First-principles data

| Compound | Case | Theory | Remark | Result |
|---|---|---|---|---|
| Cl on O's site in amorphous InGaZnO4 of low density (5.24 g/cm³) | at an O site originally bonded to Ga at 1.81 Å, Ga at 1.86 Å, Zn at 2.00 Å | hybrid DFT (HSE06) | a learned potential made the glass; not checked against measurements; one site in one model; the ion has left its site, so it's more like an interstitial near a neutral vacancy | (+1/-1) level's depth below the conduction band minimum -0.52 eV |
| amorphous SiO₂ surface with an OH density of 4.1 nm⁻² | reaction [C2H2N3]* + Mo(CO)6 → [C2H2N3]Mo(CO)5* + CO at a full inhibitor layer of 1,2,4-triazole (bound by triazole + OH* → C2H2N3* + H2O; 3.4 per nm²), supercell area 1.45 nm², p_gas = 10 Pa | transition-state theory on rev-vdW-DF2//r2SCAN+rVV10 | not checked against measurements; one patch of a glass that a learned potential made; the slab has a lower form; with estimated vibrations | EA (Arrhenius) for volatile product desorption at 250 °C 0.08 eV; log10 of the desorption rate constant of the gaseous product in s⁻¹ at 250 °C 12.7 |